DFT results

Within HSE12s+SOC, the (110) surface of V2MoPd (space group P4/mmm) (4.3 Å film) (remark: doubtful: it includes the strain energy of another functional's geometry) is found to have a surface energy of 2.04 J/m². The (101̄0) surface of hexagonal close-packed Ba (film 15.0 angstroms in thickness) was studied in DFT-LDA, where its surface energy equals 0.44 J/m². The (110) surface of tetragonal Cu1 Ni2 Ru2 (space group I4/mmm) (film 5.5 angstroms in thickness) was studied in DFT (r2SCAN), where its surface energy equals 2.68 J/m². The (0001) surface of rhombohedral Al2 Ga2 Rh3 (space group R3̄m) (film 6.7 angstroms in thickness) was studied in DFT (r2SCAN), where its surface energy equals 1.31 J/m². The (11-20) surface of BeCdSSe (space group P3m1) (17.1 Å film) was studied in DFT-LDA (remark: doubtful: it includes the strain energy of another functional's geometry), where its surface energy equals 0.09 J/m². Within BLYP, the (112̄0) surface of rhombohedral Al1 S2 Sn1 (space group R3̄m) (film 5.2 angstroms in thickness) (remark: doubtful: it includes the strain energy of another functional's geometry) is found to have a surface energy of 0.30 J/m². Within DFT (r2SCAN), the (100) surface of tetragonal Ba2 Ca1 O6 Re1 (space group I4/m) (film 11.8 angstroms in thickness) is found to have a surface energy of 1.08 J/m². Within DFT (r2SCAN), the (010) surface of orthorhombic Te (space group P2₁2₁2₁) (film 4.2 angstroms in thickness) is found to have a surface energy of 0.10 J/m². The (0001) surface of Ta2W2Mo (space group R-3m) (13.7 Å film) was studied in DFT-LDA (remark: doubtful: it includes the strain energy of another functional's geometry), where its surface energy equals 3.85 J/m². The (100) surface of tetragonal Ge1 Mn1 Sc1 (space group P4/nmm) (film 9.5 angstroms in thickness) was studied in PET-OMat-S (machine-learned potential), where its surface energy equals 1.60 J/m². Within MACE-MPA-0 (machine-learned potential), the (110) surface of orthorhombic Nb1 Pt2 (space group Immm) (film 11.4 angstroms in thickness) is found to have a surface energy of 1.88 J/m². Within DFT (PBEsol), the (010) surface of orthorhombic Cs2 Li1 Sb1 (space group Cmcm) (film 21.8 angstroms in thickness) is found to have a surface energy of 0.43 J/m². Within SCAN+rVV10, the (110) surface of orthorhombic B2 Ni3 Pd1 (space group Fmm2) (film 5.6 angstroms in thickness) (remark: doubtful: it includes the strain energy of another functional's geometry) is found to have a surface energy of 2.44 J/m². Within HSEsol, the (111) surface of Zr2Ir6B (space group Fm-3m) (13.9 Å film) (remark: doubtful: it includes the strain energy of another functional's geometry) is found to have a surface energy of 2.90 J/m². The (010) surface of orthorhombic Mn1 O8 Sb2 V1 (space group Cmmm) (film 9.8 angstroms in thickness) was studied in DFT (r2SCAN), where its surface energy equals 0.70 J/m². The (100) surface of tetragonal Au2 Pd5 Sb1 (space group I4/mmm) (film 10.2 angstroms in thickness) was studied in hybrid DFT (HSE06) (remark: doubtful: it includes the strain energy of another functional's geometry), where its surface energy equals 1.23 J/m². The (001) surface of tetragonal As2 Cd1 (space group P4₁2₁2) (film 15.4 angstroms in thickness) was studied in r²SCAN+D3(BJ), where its surface energy equals 0.48 J/m². Within DFT (r2SCAN), the (100) surface of triclinic Pb2 S3 Sn2 Te1 (space group P1̄) (film 13.8 angstroms in thickness) (remark: doubtful: the cells may differ in a second way, such as a distortion that only some of them made, so their differences needn't come from the stated change) is found to have a surface energy of 0.23 J/m². The (112̄0) surface of rhombohedral Cu2 Ru1 Y4 Zn1 (space group R3̄m) (film 4.9 angstroms in thickness) was studied in DFT (PBEsol), where its surface energy equals 1.13 J/m². Within EAM (force field), the (100) surface of orthorhombic Co5 Ta1 (space group Cmmm) (film 5.3 angstroms in thickness) is found to have a surface energy of 2.15 J/m². The (100) surface of tetragonal Be2 P4 Si1 Sn1 (space group I4̄) (film 13.1 angstroms in thickness) was studied in DFT-LDA (remark: doubtful: it includes the strain energy of another functional's geometry), where its surface energy equals 1.28 J/m². Within hybrid DFT (HSE06), the (001) surface of Sr2Ag (space group Pnma) (11.1 Å film) (remark: doubtful: it includes the strain energy of another functional's geometry) is found to have a surface energy of 0.43 J/m². The (010) surface of CsNa2F3 (space group Immm) (11.4 Å film) was studied in DFT-LDA (remark: doubtful: it includes the strain energy of another functional's geometry), where its surface energy equals 0.46 J/m². Within SevenNet-l3i5 (machine-learned potential), the (010) surface of orthorhombic La2 O1 S2 (space group Cmc2₁) (film 22.9 angstroms in thickness) is found to have a surface energy of 0.77 J/m². The (100) surface of tetragonal Pt1 Rh1 W1 (space group I4mm) (film 5.5 angstroms in thickness) was studied in DFT (r2SCAN), where its surface energy equals 2.69 J/m². Within DFT (PBEsol), the (112̄0) surface of hexagonal Au2 Nb1 (space group P6/mmm) (film 9.2 angstroms in thickness) is found to have a surface energy of 2.04 J/m². The (001) surface of Ba4PdAu (space group C2/c) (6.4 Å film) was studied in optB88-vdW (remark: doubtful: it includes the strain energy of another functional's geometry), where its surface energy equals 0.53 J/m². Within r²SCAN+rVV10, the (10-11) surface of Pd2Ni2Zn3 (space group R-3m) (3.5 Å film) is found to have a surface energy of 1.92 J/m². The (001) surface of tetragonal P2 Ru4 Y1 (space group P4₂/mnm) (film 3.7 angstroms in thickness) was studied in PET-MAD-S 1.6 (machine-learned potential), where its surface energy equals 2.20 J/m². The (110) surface of NbN (space group I41md) (7.1 Å film) was studied in WC (remark: doubtful: it includes the strain energy of another functional's geometry), where its surface energy equals 3.09 J/m². Within r²SCAN+D3(BJ), the (100) surface of orthorhombic Ag1 Sc1 Se2 (space group P2₁2₁2₁) (film 6.0 angstroms in thickness) (remark: doubtful: it includes the strain energy of another functional's geometry) is found to have a surface energy of 0.81 J/m². Within DFT (PBEsol), the (100) surface of tetragonal Au3 V1 (space group P4/nmm) (film 7.8 angstroms in thickness) is found to have a surface energy of 1.45 J/m².